perovskite KCuF3 (space group I4/mcm) | r2SCAN-L | computed minimum direct energy gap 0.87 eV